When the (100) surface of CaRh2GeP (space group I4mm) (8.0 Å film) is calculated with DFT-PBEsol, the DOS within ~0.2 eV of EF is 0.614 states/eV per atom.